Within r²SCAN+rVV10, a free-standing (-111) film of 6 cation layers cut from monoclinic (P21/c) Hf0.5Zr0.5O2 (Hf and Zr in alternate planes, bare, doped with 1 Ba for Hf and 1 O vacancy per 44 Å² cell, dopants in the second cation layer) (remark: not checked against measurements) is found to have an average effective coordination number (ECN) of barium atoms of 9.5, an average bond length d_avg at the Ba site of 2.737 Å, a mean Ba Bader charge of 1.56 e, a separation of the closest Ba–V_O pair of 4.06 Å and a bond-vector change averaged over bonds far from the dopants of 0.03 Å. a slab model of the orthorhombic Pca21 HfO2 (100) surface (free-standing, 6 cation layers) (polar axis c, 1×2 cell, bare, doped with 1 Ba for Hf and 1 O vacancy per 51 Å² cell, dopants in the middle layers) was studied in r²SCAN+rVV10 (remark: not checked against measurements), where its average effective coordination number (ECN) of barium atoms equals 7.0, its average bond length d_avg at the Ba site equals 2.603 Å, its mean Ba Bader charge equals 1.52 e, its separation of the closest Ba–V_O pair equals 1.58 Å and its bond-vector change averaged over bonds far from the dopants equals 0.05 Å.